Simulation summary

## 8-formula-unit BaTiO₃ perovskite supercell with 2 Na substituted for Ba and 2 Ta for Ti, single SQS, zero stress, space group Cm
r²SCAN+rVV10 results
remark: not checked against measurements
average Na bond length: 2.767 Å
minimum first-shell bond length R_min of Na: 2.608 Å
Na effective coordination number: 10.7
largest deviation of Na from its ideal lattice site: 0.27 Å
average Ba bond length: 2.821 Å
minimum first-shell bond length R_min of Ba: 2.730 Å